Q: What does LAK + Boltzmann transport with a constant mean free path give for Lu3 Ni6 Si2 in Im-3m, no. 229 (geometry optimized at the r²SCAN level) (remark: not checked against measurements)?
A: The three-axis-averaged transverse orbital Δρ/ρ(0) at Bℓ = 100 T nm (ℓ the mean free path) is 5.8 %, the three-axis-averaged transverse orbital Δρ/ρ(0) at Bℓ = 1000 T nm (ℓ the mean free path) is 130 %, the orbital LMR at B × MFP = 100 T nm (mean of three axes) is 1.1 % and the orbital LMR at B × MFP = 1000 T nm (mean of three axes) is 10 %.

Task: estimate the r2SCAN with spin–orbit coupling + Boltzmann transport with a constant mean free path result for heazlewoodite-type Ni3Se2 (geometry optimized at the r²SCAN level) (remark: not checked against measurements).
Answer: three-axis-averaged transverse orbital Δρ/ρ(0) at Bℓ = 100 T nm (ℓ the mean free path) 0.48 %, three-axis-averaged transverse orbital Δρ/ρ(0) at Bℓ = 1000 T nm (ℓ the mean free path) 19 %, orbital LMR at B × MFP = 100 T nm (mean of three axes) 0.15 % and orbital LMR at B × MFP = 1000 T nm (mean of three axes) 5.2 %

Q: What does LAK + Boltzmann transport with a constant mean free path give for Pd5As in C2/m (r2SCAN structure, axes a < b < c) (remark: not checked against measurements)?
A: The three-axis-averaged transverse orbital Δρ/ρ(0) at Bℓ = 100 T nm (ℓ the mean free path) is 2.0 %, the three-axis-averaged transverse orbital Δρ/ρ(0) at Bℓ = 1000 T nm (ℓ the mean free path) is 49 %, the orbital LMR at B × MFP = 100 T nm (mean of three axes) is 1.2 % and the orbital LMR at B × MFP = 1000 T nm (mean of three axes) is 28 %.

Task: estimate the r2SCAN with spin–orbit coupling + Boltzmann transport with a constant mean free path result for Be17 Hf2 in R-3m, no. 166 (geometry optimized at the r²SCAN level) (remark: not checked against measurements).
Answer: three-axis-averaged transverse orbital Δρ/ρ(0) at Bℓ = 100 T nm (ℓ the mean free path) 3.0 %, three-axis-averaged transverse orbital Δρ/ρ(0) at Bℓ = 1000 T nm (ℓ the mean free path) 63 %, orbital LMR at B × MFP = 100 T nm (mean of three axes) 1.6 % and orbital LMR at B × MFP = 1000 T nm (mean of three axes) 28 %

Q: What does r2SCAN with spin–orbit coupling + Boltzmann transport with a constant mean free path give for Li3 Sn4 Zn2 in P63/mmc, no. 194 (geometry optimized at the r²SCAN level) (remark: not checked against measurements)?
A: The three-axis-averaged transverse orbital Δρ/ρ(0) at Bℓ = 100 T nm (ℓ the mean free path) is 5.0 %, the three-axis-averaged transverse orbital Δρ/ρ(0) at Bℓ = 1000 T nm (ℓ the mean free path) is 130 %, the orbital LMR at B × MFP = 100 T nm (mean of three axes) is 0.80 % and the orbital LMR at B × MFP = 1000 T nm (mean of three axes) is 8.8 %.

Task: estimate the LAK + Boltzmann transport with a constant mean free path result for In1 Li2 Mg1 in Fm-3m, no. 225 (geometry optimized at the r²SCAN level) (remark: not checked against measurements).
Answer: three-axis-averaged transverse orbital Δρ/ρ(0) at Bℓ = 100 T nm (ℓ the mean free path) 0.73 %, three-axis-averaged transverse orbital Δρ/ρ(0) at Bℓ = 1000 T nm (ℓ the mean free path) 28 %, orbital LMR at B × MFP = 100 T nm (mean of three axes) 0.36 % and orbital LMR at B × MFP = 1000 T nm (mean of three axes) 15 %

Task: estimate the r2SCAN + Boltzmann transport with a constant mean free path result for In1 La2 Si2 in Pbam, no. 55 (at the r2SCAN equilibrium geometry, lattice constants ordered c < a < b) (remark: not checked against measurements).
Answer: three-axis-averaged transverse orbital Δρ/ρ(0) at Bℓ = 100 T nm (ℓ the mean free path) 2.7 %, three-axis-averaged transverse orbital Δρ/ρ(0) at Bℓ = 1000 T nm (ℓ the mean free path) 51 %, orbital LMR at B × MFP = 100 T nm (mean of three axes) 1.3 % and orbital LMR at B × MFP = 1000 T nm (mean of three axes) 21 %

Task: estimate the r2SCAN with spin–orbit coupling + Boltzmann transport with a constant mean free path result for BaPdSi in P213 (r2SCAN structure) (remark: not checked against measurements).
Answer: three-axis-averaged transverse orbital Δρ/ρ(0) at Bℓ = 100 T nm (ℓ the mean free path) 1.6 %, three-axis-averaged transverse orbital Δρ/ρ(0) at Bℓ = 1000 T nm (ℓ the mean free path) 56 %, orbital LMR at B × MFP = 100 T nm (mean of three axes) 0.39 % and orbital LMR at B × MFP = 1000 T nm (mean of three axes) 7.5 %

Q: What does r2SCAN with spin–orbit coupling + Boltzmann transport with a constant mean free path give for La5 Pb3 Ru1 in P63/mcm, no. 193 (geometry optimized at the r²SCAN level) (remark: not checked against measurements)?
A: The three-axis-averaged transverse orbital Δρ/ρ(0) at Bℓ = 100 T nm (ℓ the mean free path) is 3.6 %, the three-axis-averaged transverse orbital Δρ/ρ(0) at Bℓ = 1000 T nm (ℓ the mean free path) is 110 %, the orbital LMR at B × MFP = 100 T nm (mean of three axes) is 1.7 % and the orbital LMR at B × MFP = 1000 T nm (mean of three axes) is 36 %.

Task: estimate the r2SCAN with spin–orbit coupling + Boltzmann transport with a constant mean free path result for La3 Tl5 in Cmcm, no. 63 (relaxed using the r2SCAN functional, b the shortest axis and c the longest) (remark: not checked against measurements).
Answer: three-axis-averaged transverse orbital Δρ/ρ(0) at Bℓ = 100 T nm (ℓ the mean free path) 3.5 %, three-axis-averaged transverse orbital Δρ/ρ(0) at Bℓ = 1000 T nm (ℓ the mean free path) 80 %, orbital LMR at B × MFP = 100 T nm (mean of three axes) 1.2 % and orbital LMR at B × MFP = 1000 T nm (mean of three axes) 19 %

Task: estimate the HSE06 + Boltzmann transport with a constant mean free path result for CaAuSn in Imm2 (r2SCAN structure, axes a < b < c) (remark: not checked against measurements).
Answer: three-axis-averaged transverse orbital Δρ/ρ(0) at Bℓ = 100 T nm (ℓ the mean free path) 0.94 %, three-axis-averaged transverse orbital Δρ/ρ(0) at Bℓ = 1000 T nm (ℓ the mean free path) 31 %, orbital LMR at B × MFP = 100 T nm (mean of three axes) 0.25 % and orbital LMR at B × MFP = 1000 T nm (mean of three axes) 5.2 %

Q: What does HSE06 + Boltzmann transport with a constant mean free path give for Bi1 Li1 in P4/mmm, no. 123 (geometry optimized at the r²SCAN level) (remark: not checked against measurements)?
A: The three-axis-averaged transverse orbital Δρ/ρ(0) at Bℓ = 100 T nm (ℓ the mean free path) is 1.1 %, the three-axis-averaged transverse orbital Δρ/ρ(0) at Bℓ = 1000 T nm (ℓ the mean free path) is 28 %, the orbital LMR at B × MFP = 100 T nm (mean of three axes) is 0.23 % and the orbital LMR at B × MFP = 1000 T nm (mean of three axes) is 5.6 %.

Q: What does PBEsol + Boltzmann transport with a constant mean free path give for YIrSi3 in I4mm (r2SCAN structure) (remark: not checked against measurements)?
A: The three-axis-averaged transverse orbital Δρ/ρ(0) at Bℓ = 100 T nm (ℓ the mean free path) is 1.0 %, the three-axis-averaged transverse orbital Δρ/ρ(0) at Bℓ = 1000 T nm (ℓ the mean free path) is 30 %, the orbital LMR at B × MFP = 100 T nm (mean of three axes) is 0.34 % and the orbital LMR at B × MFP = 1000 T nm (mean of three axes) is 10 %.

Q: What does LAK + Boltzmann transport with a constant mean free path give for Ti2ReB2 in P4/mbm (r2SCAN structure) (remark: not checked against measurements)?
A: The three-axis-averaged transverse orbital Δρ/ρ(0) at Bℓ = 100 T nm (ℓ the mean free path) is 1.3 %, the three-axis-averaged transverse orbital Δρ/ρ(0) at Bℓ = 1000 T nm (ℓ the mean free path) is 39 %, the orbital LMR at B × MFP = 100 T nm (mean of three axes) is 0.52 % and the orbital LMR at B × MFP = 1000 T nm (mean of three axes) is 5.9 %.

Task: estimate the r2SCAN + Boltzmann transport with a constant mean free path result for Ca1 H3 Ni1 in Pm-3m, no. 221 (geometry optimized at the r²SCAN level) (remark: not checked against measurements).
Answer: three-axis-averaged transverse orbital Δρ/ρ(0) at Bℓ = 100 T nm (ℓ the mean free path) 0.35 %, three-axis-averaged transverse orbital Δρ/ρ(0) at Bℓ = 1000 T nm (ℓ the mean free path) 14 %, orbital LMR at B × MFP = 100 T nm (mean of three axes) 0.057 % and orbital LMR at B × MFP = 1000 T nm (mean of three axes) 0.88 %

Task: estimate the r2SCAN + Boltzmann transport with a constant mean free path result for rock-salt ScAs (geometry optimized at the r²SCAN level) (remark: not checked against measurements).
Answer: three-axis-averaged transverse orbital Δρ/ρ(0) at Bℓ = 100 T nm (ℓ the mean free path) 1.3 %, three-axis-averaged transverse orbital Δρ/ρ(0) at Bℓ = 1000 T nm (ℓ the mean free path) 75 %, orbital LMR at B × MFP = 100 T nm (mean of three axes) 0.089 % and orbital LMR at B × MFP = 1000 T nm (mean of three axes) 1.5 %

Task: estimate the r2SCAN with spin–orbit coupling + Boltzmann transport with a constant mean free path result for Nb1 S2 Sn1 in P63/mmc, no. 194 (geometry optimized at the r²SCAN level) (remark: not checked against measurements).
Answer: three-axis-averaged transverse orbital Δρ/ρ(0) at Bℓ = 100 T nm (ℓ the mean free path) 1.5 %, three-axis-averaged transverse orbital Δρ/ρ(0) at Bℓ = 1000 T nm (ℓ the mean free path) 27 %, orbital LMR at B × MFP = 100 T nm (mean of three axes) 0.17 % and orbital LMR at B × MFP = 1000 T nm (mean of three axes) 1.4 %

Task: estimate the LAK + Boltzmann transport with a constant mean free path result for AlB2-type VB2 in P6/mmm, no. 191 (geometry optimized at the r²SCAN level) (remark: not checked against measurements).
Answer: three-axis-averaged transverse orbital Δρ/ρ(0) at Bℓ = 100 T nm (ℓ the mean free path) 0.38 %, three-axis-averaged transverse orbital Δρ/ρ(0) at Bℓ = 1000 T nm (ℓ the mean free path) 17 %, orbital LMR at B × MFP = 100 T nm (mean of three axes) 0.17 % and orbital LMR at B × MFP = 1000 T nm (mean of three axes) 8.9 %

Task: estimate the PBEsol + Boltzmann transport with a constant mean free path result for LaNiGa in P21/c (r2SCAN structure, axes a < b < c) (remark: not checked against measurements).
Answer: three-axis-averaged transverse orbital Δρ/ρ(0) at Bℓ = 100 T nm (ℓ the mean free path) 3.2 %, three-axis-averaged transverse orbital Δρ/ρ(0) at Bℓ = 1000 T nm (ℓ the mean free path) 84 %, orbital LMR at B × MFP = 100 T nm (mean of three axes) 1.6 % and orbital LMR at B × MFP = 1000 T nm (mean of three axes) 25 %

Task: estimate the r2SCAN with spin–orbit coupling + Boltzmann transport with a constant mean free path result for Ba1 Nb7 O9 in P4/mmm, no. 123 (geometry optimized at the r²SCAN level) (remark: not checked against measurements).
Answer: three-axis-averaged transverse orbital Δρ/ρ(0) at Bℓ = 100 T nm (ℓ the mean free path) 1.8 %, three-axis-averaged transverse orbital Δρ/ρ(0) at Bℓ = 1000 T nm (ℓ the mean free path) 68 %, orbital LMR at B × MFP = 100 T nm (mean of three axes) 0.72 % and orbital LMR at B × MFP = 1000 T nm (mean of three axes) 12 %

Task: estimate the r2SCAN with spin–orbit coupling + Boltzmann transport with a constant mean free path result for NiAs-type CuSn in P63/mmc (r2SCAN structure) (remark: not checked against measurements).
Answer: three-axis-averaged transverse orbital Δρ/ρ(0) at Bℓ = 100 T nm (ℓ the mean free path) 1.4 %, three-axis-averaged transverse orbital Δρ/ρ(0) at Bℓ = 1000 T nm (ℓ the mean free path) 38 %, orbital LMR at B × MFP = 100 T nm (mean of three axes) 0.51 % and orbital LMR at B × MFP = 1000 T nm (mean of three axes) 13 %

Q: What does LAK + Boltzmann transport with a constant mean free path give for ZrMoP in P-62m (r2SCAN structure) (remark: not checked against measurements)?
A: The three-axis-averaged transverse orbital Δρ/ρ(0) at Bℓ = 100 T nm (ℓ the mean free path) is 3.1 %, the three-axis-averaged transverse orbital Δρ/ρ(0) at Bℓ = 1000 T nm (ℓ the mean free path) is 75 %, the orbital LMR at B × MFP = 100 T nm (mean of three axes) is 1.8 % and the orbital LMR at B × MFP = 1000 T nm (mean of three axes) is 34 %.

Q: What does r2SCAN + Boltzmann transport with a constant mean free path give for cubic ReO3 (geometry optimized at the r²SCAN level) (remark: not checked against measurements)?
A: The three-axis-averaged transverse orbital Δρ/ρ(0) at Bℓ = 100 T nm (ℓ the mean free path) is 0.36 %, the three-axis-averaged transverse orbital Δρ/ρ(0) at Bℓ = 1000 T nm (ℓ the mean free path) is 12 %, the orbital LMR at B × MFP = 100 T nm (mean of three axes) is 0.089 % and the orbital LMR at B × MFP = 1000 T nm (mean of three axes) is 1.9 %.

Task: estimate the LAK + Boltzmann transport with a constant mean free path result for Nb4CuSi in P4/mcc (r2SCAN structure) (remark: not checked against measurements).
Answer: three-axis-averaged transverse orbital Δρ/ρ(0) at Bℓ = 100 T nm (ℓ the mean free path) 3.1 %, three-axis-averaged transverse orbital Δρ/ρ(0) at Bℓ = 1000 T nm (ℓ the mean free path) 56 %, orbital LMR at B × MFP = 100 T nm (mean of three axes) 1.1 % and orbital LMR at B × MFP = 1000 T nm (mean of three axes) 16 %